Calculated properties

Within DD-r2SCAN, a substitutional Ge impurity at the Hf site in ordered Hf0.5Zr0.5O2 [Pc] (net spin 0 μB at charge 0 and 1 μB at charge -1) (remark: one charge is never the lowest (negative U)) is found to have a transition level above valence band (0/-1) of 4.56 eV and a transition level below conduction band (0/-1) of 1.77 eV. V_O defect in the interface region of a-ZrO2 on a-SiO2 (4.7 Å into the amorphous ZrO2 from interface 2, at a site bonded to 2 Zr) was studied in HISS (remark: one site in one model; a metastable level in HSE06; the glass itself may hold the carrier; the same calculation in HSE06 missed its lab check), where its transition level above valence band of amorphous ZrO2 (+1/0) equals 4.91 eV. In_Hf point defect close to the interface of amorphous HfO2 on amorphous InGa3Zn2O8 (2.2 Å into the amorphous HfO2 from interface 2, at a site bonded to 6 O) was studied in HSE06 (remark: one site in one model), where its net spin moment (charge state 0) equals 1 μB, its length of the In atom's shortest bond, to O (charge state 0) equals 2.020 Å, its intrinsic atomic orbital (IAO) charge of the In atom (charge state 0) equals 1.21 e and its largest Hirshfeld spin of one atom, on O (charge state 0) equals 0.60 μB. Within BEEF-vdW on rev-vdW-DF2 geometries, an ordered monolayer of the amine C12H27N (R-NH2 → RNH2*, R = dodecyl) on uncoated ZrN(100) substrate (3.82 molecules per nm², 2 per cell) (remark: not checked against measurements) is found to have a reaction energy per molecule (from the uncoated surface and the gas, negative if favourable) of -1.40 eV and a work function of the uncoated surface of 2.70 eV.